According to HSE06+rVV10 on r2SCAN+rVV10 geometries, Ta adatom on a free-standing GaS monolayer containing a single top-layer S vacancy (remark: not checked against measurements; the top is a crossing of two electronic states; assumes that the spin changes freely) has an energy barrier for passing through the monolayer from its lowest-energy site of 4.19 eV. At the r2SCAN+rVV10//rev-vdW-DF2 level, the H-elimination step cyclo[CH₂CH₂CH₂CH₂CH₂CH₂CH₂CH]* → cyclo[CH₂CH₂CH₂CH₂CH₂CH₂CHCH]* + H* on an Ir(111) slab (remark: the same calculation in rev-vdW-DF2 missed its lab check) shows an activation energy from the adsorbed reactant of 0.37 eV.